First-principles data

Within PBEsol+D3(BJ)-ATM, a (100) film of Cd2HgTe3 (about 14 Å thick ({11-20} on the underlying hexagonal axes), with Se for the outermost Te) is found to have a theoretical smallest direct gap of 0.897 eV. BaCaCdAs2(110) surface (space group Cmc21) (film 8.6 angstroms in thickness) was studied in HSE, where its theoretical smallest direct gap equals 1.348 eV.